First-principles data

At the GGA-PBEsol level, ordered InAl0.5Ga0.5Se3 (P1) shows an electron effective mass m* of 0.13 m_e.
At the PET-MAD-S 1.6 (machine-learned potential) level, Sc6Ga2N (Fm-3m) shows a softest optical mode frequency at q = 0 (negative if unstable) of 31.41 cm-1.
At the GGA-PBEsol level, the (010) surface of SrGaSb (Pnma) (9.7 Å film) shows an ionization energy of 3.7 eV.
At the r²SCAN level, a (110)-cut slab of RuIr8 (thickness ≈ 12 Å, indexed as {100} in the underlying cubic cell, Ni substituted for the outermost Ir) shows a vacuum work function of 4.7 eV.
At the DFT-LDA level, a (1 1 0)-oriented rock-salt uranium monoantimonide surface (film 8.6 angstroms in thickness) shows a surface energy of 1.5 J m⁻².
At the r²SCAN level, a neutral O vacancy (site 3 of 3) in Sr2Zn3O5 (Immm) (50-atom cell, from the pure elements) shows a defect formation energy of 4.3 eV.
According to r²SCAN, RbCdInI6 (P312) has a formation energy of -1.0 eV/atom.
According to r²SCAN+D3(BJ), tin incorporated on the aluminum sublattice (SnAl) in sodalite-type Sr4Al6O12S (1 in every 12 substituted) has a total magnetic moment per cell of 1 μB and a largest single-site spin moment (m_max) of 0.125 μB.
At the PET-OMat-S (machine-learned potential) level, CsKAgSb (Ama2) shows a softest optical mode frequency at q = 0 (negative if unstable) of 37.37 cm-1.
According to BEEF-vdW, Te substituting for Sb (next to 4 Al) in In2Al3As3Sb2 (Imm2) (1 in 10) (remark: doubtful: it includes the strain energy of another functional's geometry) has an energy of substitution of 0.1 eV.
According to r²SCAN, a neutral sulfur antisite on the tellurium site (STe) (site 2 of 2) in Ge7S2Se3Te2 (Cm) (42-atom cell, μi = μi(pure element)) has a defect formation energy of -0.3 eV.
At the PET-OMat-S (machine-learned potential) level, a neutral bromine self-interstitial (Br_i) in TlCdSbBr6 (P312) (27-atom cell, μi = μi(pure element)) shows a defect formation energy of 0.4 eV.
According to r²SCAN+rVV10, a (0 1 0)-oriented Rb2HOBr surface (P21/m) (film 4.4 angstroms in thickness) has a surface energy of 0.3 J m⁻².
At the GGA-PBEsol level, germanium incorporated on the silicon sublattice (GeSi) in wurtzite-stannite MgCu2SiS4 (1 in every 4 substituted) shows an energy of substitution of 0.9 eV.
According to r²SCAN, InGa4Al3Sb8 (Cm) has an a of 7.592 Å, a lattice parameter b of 4.384 Å and a cell parameter along the c axis of 28.78 Å.
At the r²SCAN level, fluorine incorporated on the oxygen sublattice (FO) in MoOBr4 (I4) (1 in every 5 substituted) shows a total magnetic moment per cell of 1 μB and a largest single-site spin moment (m_max) of 0.326 μB.